Calculated properties

With HSE06//r²SCAN+rVV10, we obtain for the initially bare (110) surface of rutile SnO2 after exchanging 1.6 oxygen atoms per square nanometer for 2 fluorine atoms apiece (1.29 nm² cell) (remark: sensitive to the slab's thickness) a shift of the vacuum level from the unmodified surface (against the potential deep in the slab) of 0.60 eV.

With RPBE//r²SCAN+rVV10, we obtain for Si(110) with top-site H termination (one H per top Si atom) and 0.8 I per nm² substituted for H (1.25 nm² cell) (remark: r2SCAN+rVV10 missed its lab check on level shifts) a shift of the vacuum level from the unmodified surface (against the potential deep in the slab) of 0.15 eV.

With HSE06//r²SCAN+rVV10, we obtain for initially bare α-MoO3(010), after replacing 7.0 O per nm² by S (1.29 nm² cell) (remark: the slab may be too thin) a shift of the vacuum level from the unmodified surface (against the potential deep in the slab) of -1.09 eV.

With r²SCAN+rVV10, we obtain for hydroxylated tetragonal SrTiO3(001) (SrO termination, reconstructed) with Sr-Sr bridging OH and lattice OH, after adsorbing 0.8 HF per nm² (1.21 nm² cell) (remark: a rebuilt layer, which a real surface needn't reach) a shift of the vacuum level from the unmodified surface (against the potential deep in the slab) of 0.08 eV.

With r²SCAN+rVV10, we obtain for Cl/GaN(10-10) with 6.1 Cl atoms nm⁻² adsorbed on the originally clean surface (0.99 nm² cell) (remark: a rebuilt layer, which a real surface needn't reach) a shift of the vacuum level from the unmodified surface (against the potential deep in the slab) of 1.23 eV.

With HSE06//r²SCAN+rVV10, we obtain for pristine hexagonal-phase La2O3(0001) slab after HF adsorption at 11.6 per nm² (1.20 nm² cell) (remark: a rebuilt layer, which a real surface needn't reach) a shift of the vacuum level from the unmodified surface (against the potential deep in the slab) of -0.37 eV.

Calculations on initially bare rutile TiO2(110), after replacing 7.8 O per nm² by S (1.15 nm² cell) with r²SCAN+rVV10 (remark: sensitive to the slab's thickness) yield a shift of the vacuum level from the unmodified surface (against the potential deep in the slab) of 0.61 eV.

Calculations on β-Si3N4(10-10) after adsorption of 1.5 hydrogen atoms per nm² on the clean surface (1.32 nm² cell) with RPBE//r²SCAN+rVV10 yield a shift of the vacuum level from the unmodified surface (against the potential deep in the slab) of -0.31 eV.

Calculations on the surface formed by adsorbing HBr on bare Cu2O(111) at an areal density of 4.8 nm⁻² (1.24 nm² cell) with r²SCAN+rVV10 (remark: a rebuilt layer, which a real surface needn't reach) yield a shift of the vacuum level from the unmodified surface (against the potential deep in the slab) of 0.71 eV.

With r²SCAN+rVV10, we obtain for rearranged bare monoclinic ZrO2(001) after replacement of 11.2 O/nm² with 2 F each (1.07 nm² cell) (remark: a rebuilt layer, which a real surface needn't reach) a shift of the vacuum level from the unmodified surface (against the potential deep in the slab) of -0.25 eV.